{"compound": "Pb₃P₄O₁₃", "space_group": "No. 1", "method": "r2SCAN", "bulk modulus [GPa]": 59}
{"compound": "Hg₂CdZnS₄", "space_group": "No. 8", "method": "r2SCAN", "bulk modulus [GPa]": 63}
{"compound": "FeO", "space_group": "I-4m2", "method": "r2SCAN+U", "bulk modulus [GPa]": 113, "experiment": "FeO (wüstite, Fm-3m): bulk modulus 154 GPa (isothermal, high-pressure XRD)"}
{"compound": "cementite-type Fe₃B", "method": "r2SCAN", "bulk modulus [GPa]": 211}
{"compound": "Li₂Ni₂Ga₃", "space_group": "No. 166", "method": "r2SCAN", "bulk modulus [GPa]": 66}
{"compound": "Mn₂Fe₆GeAs₇", "space_group": "No. 6", "method": "r2SCAN", "bulk modulus [GPa]": 82}
{"compound": "La2CeNiO6", "space_group": "P4/mmm", "method": "r2SCAN+U", "bulk modulus [GPa]": 151}
{"compound": "AlVO4", "space_group": "Cmcm", "method": "r2SCAN", "bulk modulus [GPa]": 122}
{"compound": "Pt₆SnBi", "space_group": "No. 63", "method": "r2SCAN", "bulk modulus [GPa]": 183}
{"compound": "Sr₂Ho₃Ir₄Ge₁₀", "space_group": "No. 127", "method": "r2SCAN", "bulk modulus [GPa]": 110}
{"compound": "Al8SnO14", "space_group": "C2/m", "method": "r2SCAN", "bulk modulus [GPa]": 133}
{"compound": "CoTe₃", "space_group": "No. 58", "method": "r2SCAN", "bulk modulus [GPa]": 59}
{"compound": "Ba7CoV6O21Cl4", "space_group": "Cmcm", "method": "r2SCAN+U", "bulk modulus [GPa]": 64}
{"compound": "MgHg₃Te₄", "space_group": "No. 215", "method": "r2SCAN+rVV10", "bulk modulus [GPa]": 42}
{"compound": "brannerite-type MnV₂O₆", "method": "r2SCAN+U", "bulk modulus [GPa]": 81}
{"compound": "Ti3SiC", "space_group": "Cmcm", "method": "r2SCAN", "bulk modulus [GPa]": 174}
{"compound": "FePt₂Cd", "space_group": "No. 139", "method": "r2SCAN", "bulk modulus [GPa]": 188}
{"compound": "Ta₅Au₄C₃", "space_group": "No. 156", "method": "r2SCAN", "bulk modulus [GPa]": 211}
{"compound": "PrPtSb", "space_group": "No. 186", "method": "r2SCAN", "bulk modulus [GPa]": 96}
{"compound": "Cu21W11Se4S40", "space_group": "C2", "method": "r2SCAN", "bulk modulus [GPa]": 22}
{"compound": "GdGa₁₈B₅N₂₄", "space_group": "No. 1", "method": "r2SCAN", "bulk modulus [GPa]": 196}
{"compound": "HgZr(BO₃)₂", "space_group": "No. 148", "method": "r2SCAN", "bulk modulus [GPa]": 136}
{"compound": "RbAgTe", "space_group": "No. 51", "method": "r2SCAN", "bulk modulus [GPa]": 15}
{"compound": "Ti7Nb2N9", "space_group": "R-3m", "method": "r2SCAN", "bulk modulus [GPa]": 305}
{"compound": "NaTa₂Si₄N₈", "space_group": "No. 58", "method": "r2SCAN", "bulk modulus [GPa]": 139}
{"compound": "KHf₂S₄", "space_group": "No. 62", "method": "r2SCAN", "bulk modulus [GPa]": 71}
{"compound": "Cs6Ag3Ta2SbTe12", "space_group": "Cc", "method": "r2SCAN+rVV10", "bulk modulus [GPa]": 12}
{"compound": "CaHf₇C₄N₄", "space_group": "No. 160", "method": "LDA", "bulk modulus [GPa]": 254}
{"compound": "CsNb₁₉Sb₅Te₄", "space_group": "No. 99", "method": "r2SCAN+rVV10", "bulk modulus [GPa]": 42}
{"compound": "Tc₂AlGe₃", "space_group": "No. 38", "method": "r2SCAN", "bulk modulus [GPa]": 181}
{"compound": "Zr3Re5Os", "space_group": "R-3", "method": "r2SCAN", "bulk modulus [GPa]": 268}
{"compound": "Ni₁₉FeO₂₀", "space_group": "No. 2", "method": "r2SCAN+U", "bulk modulus [GPa]": 210}